CH2CHC adsorbed on Mo/Si-terminated tetragonal MoSi2(110)
functional: RPBE//rev-vdW-DF2
remark: the same calculation in rev-vdW-DF2 missed its lab check
formation energy (against CH4(g) and H2(g)): 3.45 eV

AlCl2 adsorbed on Cu(111)
functional: optB88-vdW//rev-vdW-DF2
remark: the same calculation in rev-vdW-DF2 missed its lab check
formation energy (against Al(s), HCl(g) and H2(g)): -3.29 eV

Co(tmeda)(C2H5)Cl adsorbed on Co(0001), tmeda: tetramethylethylenediamine
functional: rev-vdW-DF2
remark: this method missed its lab check; some starts fell apart, so it may be short-lived
formation energy (against Co(s), CH4(g), NH3(g), HCl(g) and H2(g)): 5.34 eV

interstitial H near the interface of SiO2 on the polar faces of GaN, 2.4 Å into the amorphous SiO2 from interface 2, the N face, (000-1), of GaN against SiO2, bonded to 1 O at charge +1, bonded to 1 Ga at charge -1, Fermi level at the VBM of GaN, against H2 molecules
functional: HISS
remark: one site in one model; its depth differs with its charge; not checked against measurements
formation energy (charge -1): 3.95 eV

Mo(CH3)Cl3/Mo(111)
functional: rev-vdW-DF2
remark: this method missed its lab check; some starts fell apart, so it may be short-lived
formation energy (against Mo(s), CH4(g), HCl(g) and H2(g)): -5.51 eV

CH adsorbed on the (10-12) facet of TaSi2 with Si as the terminating layer
functional: RPBE//rev-vdW-DF2
remark: the same calculation in rev-vdW-DF2 missed its lab check
formation energy (against CH4(g) and H2(g)): 1.11 eV

BC on Si-terminated tetragonal WSi2(112)
functional: r2SCAN+rVV10//rev-vdW-DF2
remark: the same calculation in rev-vdW-DF2 missed its lab check
formation energy (against BH3(g), CH4(g) and H2(g)): 0.95 eV

COOH adsorbed on the Ni/Si-terminated NiSi(111) surface
functional: rev-vdW-DF2
remark: this method missed its lab check
formation energy (against H2O(g), CH4(g) and H2(g)): 1.04 eV